Calculations on Ca single atom on a free-standing 1H-WS₂ monolayer with a single O-for-S substitution in the top S layer (at the energy maximum along the penetration reaction coordinate) with r²SCAN+rVV10 yield a minimum Ca–S distance of 2.44 Å and an energy required to deform the sheet of 8.20 eV.